Formula & Space group & Case & Theory & Theoretical E$_g$ [eV] \\
\hline
ordered Sn$_{0.5}$Si$_{0.5}$O$_2$ & C2 & - & PBE & 2.58 \\
PtCu$_6$ & C2/m & - & r²SCAN & 0.00 \\
wurtzite SnC & P63mc & (11-20) surface, 8.9 Å film, hydrogen-capped & HSE06@PBE & 3.04 \\
GaAlS3 & R-3 & - & HSE06@PBE & 2.56 \\